DFT results

* amorphous In-Ga-Zn oxide (In:Ga:Zn = 5:1:6), In atom (neighbours O at 2.04, 2.05, 2.16, 2.33, 2.40 and 2.56 Å; nearest metal Ga at 2.96 Å; 2.49 Å from the defect) at interstitial H (charge 0; as H on metal; nearest metals Zn at 1.7 Å, In at 2.3 Å, In at 2.5 Å, In at 3.1 Å and Zn at 3.2 Å): r2SCAN (remark: a learned potential made the glass; the structure isn't a minimum in HSE06; this form is never the stable one in HSE06) s-orbital spin population in the atom's PAW sphere -0.003 electrons, atomic p spin population (PAW sphere) -0.003 electrons, atomic d spin population ρ<sub>d</sub> within the PAW radius 0.000 electrons